First-principles data

We ran PET-OMAD-S (machine-learned potential) on ordered Cd0.8Hg0.2S0.4Te0.6 [Cm, No. 8] and found that its heat of formation is -0.39 eV/atom.
We ran HSE06 on Ni on the Pt site (site 4 of 7) in Cu5 Pt7 [P4mm, No. 99] (Ni doping level: 14.3%) and found that its D(E) averaged from about 0.4 eV below to about 0.4 eV above EF is 0.459 states/eV per atom, its spin polarization P close to the Fermi level is -10.49 %, its net magnetic moment of the simulation cell (spin only) is 1.599 μB and its highest spin moment of any atom is 1.182 μB.
When Fe on the Ge site in Ge1 O8 Zr3 [I-42m, No. 121] (site fraction 1/4) is calculated with r2SCAN (remark: doubtful), the computed widest gap in the density of states around EF is 1.113 eV.
We ran HSE06 on a (001)-oriented surface of Bi1 In2 Te1 [Cmcm, No. 63] (slab thickness = 12.4 Å) and found that its electron affinity χ is 3.98 eV.
We ran PBEsol on Lu on the Y site (next to 3 P and 3 Te) in P3 Se1 Te4 Y8 [R-3m, No. 166] (site fraction 1/16) and found that its D(E) averaged from about 0.4 eV below to about 0.4 eV above EF is 0.361 states/eV per atom.
We ran PBEsol on Ag on the Mg site (site 2 of 3) in Mg7 Sb1 [P-6m2, No. 187] (site fraction 1/42) (remark: doubtful) and found that its D(E) averaged from about 0.4 eV below to about 0.4 eV above EF is 0.402 states/eV per atom.
When a neutral Ge-on-Si antisite (site 2 of 3) in Sn6Ge7Si3 [Pm] (32-atom cell, from the pure elements) is calculated with vdW-DF-cx (remark: doubtful: it includes the strain energy of another functional's geometry), the defect formation enthalpy ΔHf is -0.10 eV.
When a neutral As vacancy defect in As2 Ba2 Mn1 O2 Zn2 [I4/mmm, No. 139] (cell size N_atoms = 36) is calculated with PBEsol+DMFT, the largest long-lived d-shell local moment in the paramagnetic state is 4.690 μB and the largest instantaneous d-shell magnetic moment is 4.720 μB.
We ran r2SCAN on a neutral B interstitial in Ir2Rh9Co [P4/mmm] (48-atom cell) (remark: not the ground state) and found that its D(E) averaged from about 0.4 eV below to about 0.4 eV above EF is 1.146 states/eV per atom, its spin polarization P close to the Fermi level is 0.78 % and its highest spin moment of any atom is 2.214 μB.
We ran r2SCAN on O on the F site (next to 1 V) in Cs2 F4 V1 [I4/mmm, No. 139] (site fraction 1/20) (remark: not the ground state; doubtful: the run may have ended in a false, metastable or unconverged electronic or spin state) and found that its substitution energy is 1.76 eV.
We ran HSE06 on a (100)-oriented surface of Hf2 N4 Nb1 Ti1 [I-4m2, No. 119] (slab thickness = 4.4 Å) and found that its computed energy gap is 0.00 eV.
We ran r2SCAN on a neutral He interstitial defect in Pd13 Pt3 [Amm2, No. 38] (cell size N_atoms = 32) and found that its D(E) averaged from about 0.4 eV below to about 0.4 eV above EF is 1.527 states/eV per atom.
We ran r2SCAN on Sn on the Cu site in Cu1 Pt7 [Fm-3m, No. 225] (Sn doping level: 12.5%) and found that its lattice constant a is 7.825 angstrom, its average of the 12 shortest interatomic distances from the doping site is 2.810 angstrom and its change in average atomic volume is 0.739 %.
When a (110)-oriented surface of Cu1 Pt2 Ti1 [P4/mmm, No. 123] (slab thickness = 4.6 Å) is calculated with TM, the E_vac − EF is 4.74 eV.
We ran PBEsol on a (10-10)-oriented surface of As2 Pd1 Y2 [P63mc, No. 186] (slab thickness = 14.7 Å) and found that its surface energy is 1.65 J/m².
When Sn on the Si site (site 1 of 2) in silicon(IV) oxide (SiO2) [P212121, No. 19] (Sn doping level: 6.25%) is calculated with HSE06 (remark: doubtful: the cell isn't fully relaxed), the computed widest gap in the density of states around EF is 6.260 eV and the computed electronic gap between occupied and empty levels is 6.260 eV. Measurements on undoped SiO2 (amorphous) find a band gap of 8.9 eV (approximate).
We ran r2SCAN on a neutral Pt vacancy defect in Co1 F6 Pt1 [P-31c, No. 163] (cell size N_atoms = 48) and found that its mean radial displacement of the defect's first coordination shell (positive outward) is 0.195 angstrom and its largest atomic shift in the host crystal is 0.211 angstrom.
We ran r2SCAN on a neutral He interstitial defect in As1 Cd3 I3 [Pm, No. 6] (28-atom simulation cell, with respect to the elemental phases) and found that its defect formation enthalpy ΔHf is 0.15 eV.
When a neutral O vacancy defect (4-fold site) in Ca2 Ir1 O4 [Cmmm, No. 65] (cell size N_atoms = 28) is calculated with PBEsol, the D(E) averaged from about 0.4 eV below to about 0.4 eV above EF is 0.450 states/eV per atom.
We ran PBEsol on Cu3 Sc1 Y2 [P4/mmm, No. 123] and found that its K0 is 83 GPa.
We ran HSE06+D3(BJ) on Br substituting for S (site 1 of 4) in Ga8TeSe3S4 [Pm] (1 in 8) (remark: doubtful: it includes the strain energy of another functional's geometry) and found that its substitution energy is 1.38 eV.
We ran r2SCAN on a neutral Fe vacancy in Fe2Ni7 [P-62m] (27-atom cell) and found that its D(E) averaged from about 0.4 eV below to about 0.4 eV above EF is 0.925 states/eV per atom, its spin polarization P close to the Fermi level is -67.85 %, its net magnetic moment of the simulation cell (spin only) is 28.88 μB and its highest spin moment of any atom is 3.240 μB.
We ran r2SCAN on a (001)-oriented surface of Ag1 Cu1 [Cmmm, No. 65] (slab thickness = 12.4 Å) and found that its D(E) averaged from about 0.2 eV below to about 0.2 eV above EF is 0.306 states/eV per atom.
When Al2 In5 P7 [P1, No. 1] is calculated with TM, the computed widest gap in the density of states around EF is 1.395 eV and the computed electronic gap between occupied and empty levels is 1.395 eV.